DFT results

Calculations on Ag₇Zn₃Ga₂ (Fmmm) with r²SCAN yield an ε_1 at 633 nm of -22 and an absorptive part ε_2 of the complex permittivity for 633 nm light of 17. Calculations on HfTi₃C₂As₂ (P3m1) with r²SCAN yield an ε_1 at 633 nm of 6.5 and an absorptive part ε_2 of the complex permittivity for 633 nm light of 17. With r²SCAN, we obtain for Pt₈AuB₅ (C2/m) an ε_1 at 633 nm of 2.2 and an absorptive part ε_2 of the complex permittivity for 633 nm light of 20. With r²SCAN, we obtain for Ca3NiPt8 (R-3m) an ε_1 at 633 nm of -11 and an absorptive part ε_2 of the complex permittivity for 633 nm light of 21. With r²SCAN, we obtain for Li₆AuSn (R3̄m) an ε_1 at 633 nm of -10 and an absorptive part ε_2 of the complex permittivity for 633 nm light of 17. Calculations on Y6C2NSe3 (C2/m) with r²SCAN yield an ε_1 at 633 nm of 9.4 and an absorptive part ε_2 of the complex permittivity for 633 nm light of 4.6. With r²SCAN, we obtain for Sc4AgInAl2 (R-3m) an ε_1 at 633 nm of -0.81 and an absorptive part ε_2 of the complex permittivity for 633 nm light of 21. Calculations on La₂Rh₅B₄ (Fmmm) with r²SCAN yield an ε_1 at 633 nm of 3.3 and an absorptive part ε_2 of the complex permittivity for 633 nm light of 21.